DFT results

Task: estimate the DFT-HSE06 result for Va(O)[0] in Y2La2O (space group #123) (supercell size: 30 atoms, reference: pure elements) (remark: doubtful: it includes the strain energy of another functional's geometry).
Answer: defect formation energy 6.13 eV

Task: estimate the DFT (LDA) result for CoFeMn2 (space group #25).
Answer: density of states N(E) averaged over approximately E_F ± 0.4 eV 1.214 states/eV per atom

Task: estimate the DFT-PBEsol result for a neutral H vacancy in LiBaOH (space group P4/nmm) (32-atom cell).
Answer: total spin moment m_s of the cell 1 μ_B and largest atomic spin magnetic moment 0.017 μ_B

Q: What does DFT-r2SCAN give for Ir substituting for Fe (next to 8 Fe) in Fe3Al (space group Fm-3m) (1 in 24)?
A: The cell length a is 5.808 Å, the avg. dopant–NN distance (8 neighbors) is 2.564 Å and the lattice volume change on a per-atom basis is 1.130 %.

Q: What does DFT-HSE06 give for Pb2SnCd3As3Sb3 (space group #8)?
A: The atomic volume is 32.5 Å³ per atom.

Q: What does DFT-r2SCAN give for Cu8P (space group #139)?
A: The density of states N(E) averaged over approximately E_F ± 0.2 eV is 0.306 states/eV per atom.

Q: What does r2SCAN-L give for Pd5MgSrP2 (space group #123)?
A: The density of states N(E) averaged over approximately E_F ± 0.4 eV is 0.334 states/eV per atom.

Q: What does r2SCAN+D3(BJ) give for the (001) surface of K2IrO4 (space group C2/m) (5.8 Å film)?
A: The magnetization M is 0.14 Bohr magnetons per atom.

Task: estimate the mBEEF result for Mo substituting for Mn in Y2MnPt3Si4 (space group P-4m2) (1 in 4) (remark: doubtful: it includes the strain energy of another functional's geometry).
Answer: substitution energy E_sub -2.14 eV

Q: What does DFT-PBEsol give for a neutral Si-on-Mn antisite (site 2 of 2) in Na2MnSiSe4 (space group P-4) (32-atom cell)?
A: The total spin moment m_s of the cell is 5 μ_B and the largest atomic spin magnetic moment is 4.164 μ_B.

Q: What does PET-OMat-S (machine-learned potential) give for Cr2In4Se7S (space group Cm)?
A: The atomic volume is 25.6 Å³ per atom.

Task: estimate the r2SCAN+rVV10 result for Sn substituting for Hf (site 3 of 5) in Hf4InN (space group P2/m) (12.5% Sn) (remark: doubtful: the average over energy may be far from the value at the Fermi level itself, and can even change the other way).
Answer: density of states N(E) averaged over approximately E_F ± 0.4 eV 0.488 states/eV per atom

Task: estimate the DFT-r2SCAN result for Va(Ga)[0] in GaNbTiC (space group #164) (supercell size: 32 atoms).
Answer: mean outward relaxation of the nearest neighbours around the defect -0.006 Å and maximum atomic displacement in the host lattice 0.095 Å

Task: estimate the HSEsol result for the Ni3Co4(0001) surface (space group #176) (4.0 Å slab).
Answer: magnetization M 1.57 Bohr magnetons per atom

Q: What does MACE-MPA-0 (machine-learned potential) give for Zn3Pd2Sc3 (space group #189) (remark: without LO-TO splitting)?
A: The ω_max(Γ) is 219 cm-1.

Q: What does DFT-PBEsol give for the BiCuBaTe3(010) surface (space group #11) (8.8 Å slab)?
A: The calculated smallest direct gap is 1.130 eV.

Task: estimate the DFT-PBEsol result for Ta(Hg) in β-mercury sulfide (substitution level 1/16) (remark: doubtful).
Answer: total spin moment m_s of the cell 0.406 μ_B and largest atomic spin magnetic moment 0.202 μ_B

Q: What does WC give for MnAgCuSiS4 (space group #82) (remark: doubtful: it includes the strain energy of another functional's geometry)?
A: The formation energy referenced to the I-42m phases of Cu2MnSiS4 and Ag2MnSiS4 is 4.918 meV/atom.

Task: estimate the DFT-HSE06 result for the Al3ZnNi4(110) surface (space group #123) (8.1 Å slab) (remark: doubtful: it includes the strain energy of another functional's geometry).
Answer: E_surf 1.69 J m⁻²

Q: What does DFT-r2SCAN give for Sn4Pb4Se2Te3S3 (space group #12)?
A: The E_f is -0.45 eV per atom.

Q: What does HSE12 give for a (10-10) thin film of MoVSi (thickness ≈ 12 Å, indices referred to the ordered cell, Nb substituted for the outermost V)?
A: The vacuum work function is 4.69 eV.

Task: estimate the HSE06+D3(BJ) result for a neutral Se interstitial in Ga8Te3SeS4 (space group P1) (32-atom cell).
Answer: calculated max. energy gap near E_F 1.407 eV and calculated energy separation between the highest filled and lowest empty states 1.407 eV

Q: What does DFT-HSE06 give for the (110) surface of ScAg8 (space group I4/mmm) (6.1 Å film)?
A: The calculated electronic band gap is 0.00 eV.

Q: What does DFT-r2SCAN give for the MoHfN2(100) surface (space group #62) (10.9 Å slab)?
A: The E_surf is 3.22 J m⁻².

Q: What does HSE12 give for the RbCsTe3(110) surface (space group #36) (6.8 Å slab)?
A: The calculated electronic band gap is 2.21 eV.

Q: What does rMS-RPBEl give for Va(Mg)[0] (next to 10 Mg and 2 Ni) in SnNiMg14 (space group #187) (supercell size: 32 atoms)?
A: The density of states N(E) averaged over approximately E_F ± 0.4 eV is 0.364 states/eV per atom.

Q: What does r2SCAN+rVV10 give for Ti(Mg)[0] in Ti5Mg (space group #187) (supercell size: 24 atoms)?
A: The density of states N(E) averaged over approximately E_F ± 0.4 eV is 1.054 states/eV per atom.

Q: What does DFT-r2SCAN give for Va(S)[0] in ordered Li2S0.5Se0.5 (space group #123) (supercell size: 48 atoms, reference: pure elements)?
A: The defect formation energy is 5.31 eV.

Q: What does PBEsol+DMFT give for AlRuCrHf (space group #216)?
A: The largest local d moment surviving at long times in the paramagnet is 3.011 μ_B and the maximum instantaneous local moment of a d shell is 3.319 μ_B.

Q: What does WC give for the SnWS3Te(110) surface (space group #44) (10.5 Å slab)?
A: The vacuum work function is 5.15 eV.

Q: What does HSE06+D3(BJ) give for Te(Se) (site 4 of 7) in Mo2Ta2SSe7 (space group #6) (substitution level 1/14)?
A: The substitution energy E_sub is 0.72 eV.

Q: What does r2SCAN+rVV10 give for Ni8Pd2CoMn (space group #107)?
A: The density of states N(E) averaged over approximately E_F ± 0.4 eV is 0.941 states/eV per atom, the spin polarisation near the Fermi level is -65.87 % and the largest atomic spin magnetic moment is 3.710 μ_B.